Formula, Space group, System, Theory, Ionisation energy of the Cl donor (E_CBM − ED) from HSE06 [eV], EA − E_VBM of the defect (HSE06) [eV], Ionisation energy of the defect's deepest level with respect to the nearer band edge (HSE06) [eV]
MgCdS2, Pna21, Cl on S's site, the study of a defect in HSE06 (with r2SCAN+rVV10's lattice and size correction), 0.11, 3.26, 0.11